hexagonal tungsten molybdenum carbide WMoC2 (P-6m2, No. 187), face: (0 0 1), rich: C | r²SCAN | surface energy of the lowest termination of (001) at the C-rich limit: 3.52 J/m² | work function of the lowest termination of (001) at the C-rich limit: 4.67 eV